Calculated properties

With LDA, we obtain for an atomically thin sheet of GaTe (two layers, turned 180°, Te over Ga) an electron affinity of 4.40 eV.
Calculations on an atomically thin sheet of Sb<sub>2</sub>SeTe<sub>2</sub> (two layers, parallel, Te over Sb) with LDA (remark: doubtful) yield an electron affinity of 4.95 eV.